First-principles data

Formula & Symmetry & Case & Method & Remark & Substitution energy E_sub [eV] \\
\hline
triclinic CuY3O6 & P-1 & Lu_{Y} defect (6-fold site), 1 of 9 replaced & HSE06 & - & 0.15 \\
orthorhombic Hg2CdS2Se & Cmc21 & Te_{S} defect, 1 of 12 replaced & r2SCAN & - & 0.37 \\
A15 Nb3Ge & Pm-3n & Ni substituting for Nb, 1 in 24 & PET-OMat-S (machine-learned potential) & - & 0.54 \\
monoclinic Pb5S2Se2Te & Cm & In_{Pb} defect (next to 3 S and 3 Se), 1 of 15 replaced & MACE-MPA-0 (machine-learned potential) & - & 0.44 \\
tetragonal Sn6ScCa & P4/mmm & Nb_{Sc} defect, 1 of 4 replaced & r2SCAN & - & 2.58 \\
rhombohedral AISe (AgInSe2) & R-3m & Cu_{Ag} defect, 1 of 7 replaced & r2SCAN & - & 0.53 \\
orthorhombic Ga5InP4As2 & C222 & S_{As} defect, 1 of 4 replaced & LDA & doubtful: it includes the strain energy of another functional's geometry & 0.04 \\
orthorhombic RuLa3 & Pnma & Au_{Ru} defect, 1 of 8 replaced & AM05 & doubtful: it includes the strain energy of another functional's geometry & -0.95 \\